First-principles data

## monoclinic Mg8In2Sn in C2/m, #12
r2SCAN results
shear elastic modulus: 20.0 GPa
elastic modulus (E): 52.3 GPa
transverse contraction ratio: 0.31
density: 3.64 g/cm^3
bulk modulus: 45.0 GPa
universal anisotropy index A^U: 0.17

## Eu2(CN2)F2 in P-3m1
r2SCAN with spin–orbit coupling results
spin magnetization μ₀M: 1.41 T